DFT results

Compound, Symmetry, Method, Bulk elastic modulus [GPa]
HfTiCuGa2Al3, Pmm2, DFT (PBEsol), 120
rubidium disilicate, P21/c, DFT (r2SCAN), 42